First-principles data

2H-molybdenum disulphide, phosphorus at the sulfur position next to a vacancy on the molybdenum sublattice (P_{S}–V_{Mo}), 2H polytype, at the measured lattice, charge -3, atom: Mo with 5 S at 2.36 to 2.42 Å and 1 P at 2.47 Å, 2.5 Å from the defect by r²SCAN ΔSCF (remark: such values missed their lab check, which had only other elements; an unsure alignment) => Mo 3d binding energy shift with respect to the pristine bulk -1.90 eV, Mo 3d initial-state CLS vs. defect-free bulk -1.78 eV